- SnGeTa₂O₆ [C2]: r2SCAN meta-GGA E_f -2.29 eV per atom
- InB₃N₄ [P3m1], neutral interstitial B, 32-atom host supercell: r2SCAN meta-GGA max. displacement of host atoms 0.548 Å
- Y2CoNiB2N2 [P-4m2], Mn substituting for Co, 1 in 4: r2SCAN meta-GGA energy of substitution 0.68 eV
- lacunar spinel V₄GeSe₈: PET-OMat-S (machine-learned potential) (remark: without LO-TO splitting) ω_max(Γ) 322 cm⁻¹
- Cd₂Zn₃SSe₄ [C2], neutral vacancy on the Se sublattice (next to 1 Cd and 3 Zn), 40-atom simulation cell, with respect to the elemental phases: PET-MAD-S 1.6+D3(BJ) (machine-learned potential) formation energy E_f 3.66 eV
- K₄PdAs₂(11-20) surface [R-3m], thickness t = 8.3 Å: r2SCAN meta-GGA mean nearest-neighbor separation 2.880 Å, extent of the slab's atomic coordinates along the surface normal 5.431 Å, shortest interatomic distance 2.333 Å
- Cu₂TeBr₆ [R-3]: rVV10 (remark: without LO-TO splitting) ω_max(Γ) 193 cm⁻¹
- Zr₂N₂Se [P6₃/mmc], substitutional Ge impurity at the N site, 1-in-16 replacement: DFT-LDA (remark: doubtful: it includes the strain energy of another functional's geometry) energy of substitution 6.70 eV
- Pb₅Se₄Te(100) surface [I4/mmm], thickness t = 8.7 Å: HISS computed direct gap Eg,dir 1.613 eV
- BaPt₂Sb₂(110) surface [C2/m], thickness t = 14.3 Å: r2SCAN meta-GGA vacuum work function 3.80 eV
- Ba₂IrNiZn₆ [R-3m]: r2SCAN meta-GGA V/N 21.5 A^3/atom
- Ba₇Al₁₃ [P-3m1], substitutional Sr impurity at the Ba site (site 2 of 4), 1-in-14 replacement: r2SCAN meta-GGA energy of substitution -0.07 eV
- Zn₃Mo₂O₉ [P2₁/m], substitutional As impurity at the O site (site 7 of 7), 1-in-18 replacement: DFT-LDA total spin magnetic moment of the cell 1 μB, maximum spin magnetic moment on a single atom 0.658 μB
- Ni₅GaSe₂ [I4/mmm], 2D form, 2-layer: MS0 vacuum work function 4.78 eV
- BaSrPt₂Pb₆ [Amm2]: HSE06 hybrid DFT computed Eg 0.00 eV
- CdZn₂S₃ [R3m]: HSE06 hybrid DFT a 3.934 Å, cell length c 29.19 Å, calculated density 4.321 g cm⁻³, mean nearest-neighbor separation 2.377 Å, shortest interatomic distance 2.341 Å
- Sr₇Ag₃ [P6₃mc]: HSE06 hybrid DFT density of electronic states g(E) within roughly 0.4 eV on either side of the Fermi level 0.714 states/eV per atom
- Sc₂SbO₂ [I4/mmm], substitutional Bi impurity at the Sb site, 1-in-5 replacement: DFT (PBEsol) density of electronic states g(E) within roughly 0.4 eV on either side of the Fermi level 0.129 states/eV per atom
- AuSb₂S₂ [P-1], substitutional Ni impurity at the Au site, 1-in-6 replacement: HSE12s density of electronic states g(E) within roughly 0.4 eV on either side of the Fermi level 0.190 states/eV per atom
- LaCoIrGe₂ [I-4m2], neutral interstitial Ge, 25-atom simulation cell, with respect to the elemental phases: PET-OMat-S (machine-learned potential) formation energy E_f 2.82 eV
- Cs₂KRbHg₂Te₂ [P4₂22]: HSE06 hybrid DFT mixing energy relative to CsRbHgTe and CsKHgTe in the P4222 structure 6.316 meV per atom
- Ge3Si7C2 [P3m1], neutral Si vacancy (site 7 of 7), 48-atom cell: r2SCAN meta-GGA average displacement of first-nearest-neighbor atoms away from the defect site 0.177 Å, max. displacement of host atoms 0.469 Å
- MgCdZn₄O₆ [C2/m]: HLE16 computed Eg 2.38 eV
- cesium hexabromotungstate(IV) (Cs₂WBr₆) [Fm-3m], (111) face, thickness t = 18.3 Å: optB88-vdW vacuum work function 4.18 eV
- ZrPtSi(10-10) surface [P-62m], thickness t = 3.8 Å: HSE06 hybrid DFT (remark: doubtful: the run may have ended in a false, metastable or unconverged electronic or spin state) vacuum work function 4.69 eV
- Cu₆ZnGa [P-6m2]: HISS density of electronic states g(E) within roughly 0.4 eV on either side of the Fermi level 0.219 states/eV per atom
- Sr₂SnSe₄ [Ama2], substitutional Bi impurity at the Se site (4-fold site), 1-in-16 replacement: BLYP total spin magnetic moment of the cell 1 μB, maximum spin magnetic moment on a single atom 0.391 μB
- calcium tungstate (CaWO₄) [I4₁/amd], substitutional F impurity at the O site, 1-in-24 replacement: r2SCAN+rVV10 (remark: doubtful: differences from other cells or methods may come from unequal k-meshes, smearings or other settings) maximum spin magnetic moment on a single atom 0.305 μB
- Co₄In₄Sn₂BiSb [Pm]: HSE06 hybrid DFT computed Eg 0.00 eV
- Fe₃Ni₂Pd₃ [Cmmm]: PET-OMat-S (machine-learned potential) GH 71.89 GPa, E_Hill 183.8 GPa, largest normal-mode wavenumber at the simulation cell's Brillouin-zone center 242.7 cm⁻¹, mixing energy relative to Fe₃Pd₅ and Fe₃Ni₅ in the Cmmm structure 25.02 meV per atom, Poisson's ratio from the Hill-averaged bulk and shear moduli 0.278, polycrystalline longitudinal sound velocity 4.932 km s⁻¹
- W₂Al₅(100) surface [P4/mbm], thickness t = 4.6 Å: HISS computed Eg 0.00 eV
- SrCl4 [P-1], (100) surface, 20.3 Å film: r2SCAN meta-GGA ionization potential (IP) 7.57 eV